Simulation summary

## the reaction C6H6* → cyclo[CCHCHCHCHCH]* + H* on Co(0001)
RPBE//rev-vdW-DF2 results
remark: the reactant is unbound in this method, so this means little
E_a from the adsorbed reactant: 1.08 eV

## conversion of [Ni(H₂O)₆]²⁺ to dissolved [Ni(C₆H₄O₂)(H₂O)₄] in water with uptake of one C₆H₄O₂²⁻ and loss of 2 H₂O, ligand, in any protonation state: catecholate
LC-ωPBE-D3(BJ)/SMD//B3LYP-D4 with no outer waters results
remark: the same calculation in ωB97M-V/SMD missed its lab check; the method's mean absolute error on like measurements is 8.8 log units; a structure keeps a stray imaginary mode
base-10 logarithm of the binding constant K at 25 °C: 26.7

## freestanding ZrO₂ membrane with (110) faces and 8 cation layers, derived from the monoclinic P21/c polymorph, NH substituted for O on both faces, 3 per face per 39 Å² cell
r²SCAN+rVV10 results
remark: not checked against measurements
E_surf (mean of both faces, relative to the crystal and free NH3 and H2O at 0 K): 3.1 J m-2
relative energy (references: monoclinic P21/c bulk, free NH₃ and free H₂O, 0 K): 933.7 meV per cation
substitution energy relative to the clean slab, per O replaced by NH, with NH₃ as reactant and H₂O as by-product (negative if exothermic): 1.118 eV

## the reactant complex of the gas-phase abstraction Ru(C2H5)Cp(CO)2 + NH2 → Ru(CH3CH)Cp(CO)2 + NH3, doublet
PW6B95-D3(BJ)//ωB97X-D3(BJ) results
remark: not checked against measurements
H_rel (298 K, separated reactants as zero): -10.1 kJ mol⁻¹